tetragonal VAu3 [I4/mmm, No. 139], neutral Au_V, 32-atom cell, Au-rich by PBEsol -> defect formation enthalpy ΔH_f 0.12 eV
tetragonal ordered Sc0.25Ga0.5Al0.25N [P-4m2, No. 115], neutral V_Sc, 32-atom cell, from the pure elements by HSE06 (remark: doubtful: it includes the strain energy of another functional's geometry) -> defect formation enthalpy ΔH_f 9.90 eV
orthorhombic ScAuO3 [Cmmm, No. 65], neutral Au_i, 30-atom cell, from the pure elements by vdW-DF2 (remark: doubtful: it includes the strain energy of another functional's geometry) -> defect formation enthalpy ΔH_f 4.97 eV
monoclinic Tl2Hg3Se4 [C2/c, No. 15], neutral Hg_Tl, 36-atom cell, from the pure elements by PBEsol -> defect formation enthalpy ΔH_f 1.13 eV
cubic perovskite rubidium magnesium trichloride, neutral V_Cl, 40-atom cell, from the pure elements by HSE06 -> defect formation enthalpy ΔH_f 4.53 eV
SbSe2, neutral Sb-on-Se antisite in a sheet, 48-atom cell, Se-rich by HSE06 (remark: doubtful: it includes the strain energy of another functional's geometry) -> defect formation enthalpy ΔH_f -0.96 eV
orthorhombic Ti2Cr2GaS8 [Imm2, No. 44], neutral Ga_Cr, 26-atom cell, from the pure elements by r2SCAN -> defect formation enthalpy ΔH_f 1.20 eV
Mg2Sn3ZnO6 [Pm], neutral Mg vacancy (site 1 of 2), 24-atom cell, from the pure elements by r²SCAN+D3(BJ) -> defect formation enthalpy ΔH_f 6.25 eV
Fe5Ni6Si [C2/m], neutral Ni vacancy (next to 6 Fe, 4 Ni and 2 Si), 24-atom cell, from the pure elements by PBEsol -> defect formation enthalpy ΔH_f 1.96 eV
cubic MgZrPdZn [F-43m, No. 216], neutral Zr_Mg, 32-atom cell, from the pure elements by OFR2 (remark: doubtful: it includes the strain energy of another functional's geometry) -> defect formation enthalpy ΔH_f 0.49 eV
orthorhombic Na2Ga2GeS6 [Fdd2, No. 43], neutral V_S (site 3 of 3), 44-atom cell, from the pure elements by r2SCAN -> defect formation enthalpy ΔH_f 1.82 eV
Nb2Rh9Zn [P4/mmm], neutral Rh vacancy (site 1 of 4), 48-atom cell, from the pure elements by PBEsol -> defect formation enthalpy ΔH_f 2.18 eV
FePd7 [I4/mmm], neutral Fe-on-Pd antisite (next to 4 Fe and 8 Pd), 32-atom cell, Fe-rich by HSE06 (remark: doubtful: it includes the strain energy of another functional's geometry) -> defect formation enthalpy ΔH_f -1.09 eV
monoclinic In5Ga2P3As4 [Cm, No. 8], neutral V_As (site 2 of 4), 42-atom cell, from the pure elements by MACE-MPA-0 (machine-learned potential) -> defect formation enthalpy ΔH_f 1.76 eV
trigonal La2Pt3NiIn2 [P3m1, No. 156], neutral Ni_Pt (next to 3 In, 4 La, 1 Ni and 3 Pt), 32-atom cell, from the pure elements by optB88-vdW (remark: doubtful: it includes the strain energy of another functional's geometry) -> defect formation enthalpy ΔH_f 1.30 eV
cubic ZrCoNiZn [F-43m, No. 216], neutral V_Zr, 32-atom cell, from the pure elements by HSE06 (remark: doubtful: it includes the strain energy of another functional's geometry) -> defect formation enthalpy ΔH_f 3.20 eV
monoclinic TiMnO4 [P2/c, No. 13], neutral V_Mn, 24-atom cell, from the pure elements by r2SCAN (remark: not the ground state) -> defect formation enthalpy ΔH_f 10.98 eV
In2Al3As5 [Cm], neutral Al-on-As antisite (site 3 of 5), 30-atom cell, from the pure elements by r²SCAN+D4 (remark: doubtful: it includes the strain energy of another functional's geometry) -> defect formation enthalpy ΔH_f 3.75 eV
CdSnGeO5 [C2/c], neutral O vacancy (site 1 of 3), 32-atom cell, from the pure elements by HSE06 (remark: doubtful: it includes the strain energy of another functional's geometry) -> defect formation enthalpy ΔH_f 3.83 eV
In2Ga4P3Sb3 [P3m1], neutral P vacancy (next to 1 Ga and 3 In), 48-atom cell, from the pure elements by r²SCAN+rVV10 -> defect formation enthalpy ΔH_f 2.68 eV
rhombohedral Zr6NO [R-3, No. 148], neutral V_Zr, 32-atom cell, from the pure elements by BLYP (remark: doubtful: it includes the strain energy of another functional's geometry) -> defect formation enthalpy ΔH_f 2.45 eV
RuNi4Al5 [P4/m], neutral Al vacancy (8-fold site), 30-atom cell, from the pure elements by AM05 (remark: doubtful: it includes the strain energy of another functional's geometry) -> defect formation enthalpy ΔH_f 2.90 eV
tetragonal Ba2SrPd4Sn3 [P-4m2, No. 115], neutral V_Ba, 30-atom cell, from the pure elements by PBEsol -> defect formation enthalpy ΔH_f 2.89 eV
tetragonal Rb2PdI2Br4 [I4/mmm, No. 139], neutral V_Br, 36-atom cell, from the pure elements by AM05 (remark: doubtful: it includes the strain energy of another functional's geometry) -> defect formation enthalpy ΔH_f 1.24 eV